Computed values

According to rev-vdW-DF2, trigonal PtTaS₃Se (space group P3m1) has an average DOS within approximately ±0.4 eV of the Fermi level of 0.296 states/eV per atom.

At the optB86b-vdW level, a neutral titanium monovacancy (site 6 of 7) in monoclinic Ti₇HfSi₈ (space group Pm) (simulation box of 32 atoms) shows an average DOS within approximately ±0.4 eV of the Fermi level of 0.478 states/eV per atom.

At the vdW-DF-cx level, NbSiC2 (space group P3m1) shows an average DOS within approximately ±0.4 eV of the Fermi level of 0.324 states/eV per atom.

At the PBEsol level, aluminum on the tin site in rhombohedral Sn₂Au₇Cs₄ (space group R3̄m) (1-in-4 replacement) shows an average DOS within approximately ±0.4 eV of the Fermi level of 0.243 states/eV per atom.

At the PBEsol level, orthorhombic WSiGe (space group Pmmn) shows an average DOS within approximately ±0.4 eV of the Fermi level of 0.218 states/eV per atom.

According to PBEsol, potassium on the strontium site in cubic PtSrSi (space group P2₁3) (1-in-8 replacement) has an average DOS within approximately ±0.4 eV of the Fermi level of 0.277 states/eV per atom.

According to LDA, tungsten on the molybdenum site (site 1 of 2) in hexagonal MoN (molybdenum mononitride) (space group P6₃/mmc) (1-in-16 replacement) has an average DOS within approximately ±0.4 eV of the Fermi level of 0.393 states/eV per atom.

According to PBE, Pb substituting for In in In (space group Im-3m) (1 in 32) (remark: doubtful: the k-mesh, or the interpolation on it, may be too coarse) has an average DOS within approximately ±0.4 eV of the Fermi level of 0.572 states/eV per atom.

According to GFN1-xTB (tight binding), monoclinic Mo₃TaS₆Se₂ (space group Pm) has an average DOS within approximately ±0.4 eV of the Fermi level of 0.303 states/eV per atom.

According to PBE, Ba substituting for Sr in SrNb3O6 (space group R3m) (1 in 7) has an average DOS within approximately ±0.4 eV of the Fermi level of 0.433 states/eV per atom.

According to PBEsol, cobalt on the nickel site in orthorhombic NiTiSi₂ (space group Pmmm) (1-in-8 replacement) has an average DOS within approximately ±0.4 eV of the Fermi level of 0.529 states/eV per atom.

According to PBE, a neutral vanadium monovacancy in tetragonal TaVC₂ (space group P4/mmm) (simulation box of 32 atoms) has an average DOS within approximately ±0.4 eV of the Fermi level of 0.449 states/eV per atom.

At the rSCAN level, monoclinic NbTa₅ (space group P2/m) shows an average DOS within approximately ±0.4 eV of the Fermi level of 1.241 states/eV per atom.

At the r2SCAN level, lead on the magnesium site in hexagonal Ga₃Mg (space group P6₃/mmc) (1-in-6 replacement) shows an average DOS within approximately ±0.4 eV of the Fermi level of 0.399 states/eV per atom.

At the LDA level, a neutral germanium monovacancy (site 2 of 2) in rhombohedral Si₂CGe (space group R3m) (simulation box of 32 atoms) (remark: doubtful: the average over energy may be far from the value at the Fermi level itself, and can even change the other way) shows an average DOS within approximately ±0.4 eV of the Fermi level of 0.172 states/eV per atom.

According to r2SCAN, alpha-dicobalt silicide has an average DOS within approximately ±0.4 eV of the Fermi level of 0.637 states/eV per atom, a spin polarization P close to the Fermi level of -35.69 % and a highest spin moment of any atom of 1.102 Bohr magnetons.

According to SCAN, a neutral Ru vacancy (site 1 of 4) in Ru4PdNi3Si4 (space group Pm) (24-atom cell) has an average DOS within approximately ±0.4 eV of the Fermi level of 0.645 states/eV per atom.

At the PBE level, hafnium on the titanium site (6-fold site) in trigonal Al₂Nb₃Ti₃C₄ (space group P3̄m1) (16.7% Hf substitution) shows an average DOS within approximately ±0.4 eV of the Fermi level of 0.319 states/eV per atom.

According to WC, trigonal SiAl₂ (space group P3̄m1) has an average DOS within approximately ±0.4 eV of the Fermi level of 0.426 states/eV per atom.

At the RPBE level, cubic Zn (zinc) (space group Fm3̄m) shows an average DOS within approximately ±0.4 eV of the Fermi level of 0.319 states/eV per atom.

At the MS2 level, monoclinic Pt₄TeSSe₆ (space group Pm) shows an average DOS within approximately ±0.4 eV of the Fermi level of 0.231 states/eV per atom.

At the PBE level, a neutral ruthenium monovacancy (site 3 of 5) in monoclinic Ru₅Nb₃TaTi (space group Pm) (simulation box of 30 atoms) (remark: doubtful: the average over energy may be far from the value at the Fermi level itself, and can even change the other way) shows an average DOS within approximately ±0.4 eV of the Fermi level of 0.638 states/eV per atom.

At the PBE level, a neutral nickel monovacancy in cubic NiVSi (space group F4̄3m) (simulation box of 24 atoms) (remark: doubtful) shows an average DOS within approximately ±0.4 eV of the Fermi level of 0.661 states/eV per atom.

At the PBEsol level, a neutral zinc monovacancy in orthorhombic ZnCuAgPt (space group Pmm2) (simulation box of 32 atoms) shows an average DOS within approximately ±0.4 eV of the Fermi level of 0.351 states/eV per atom.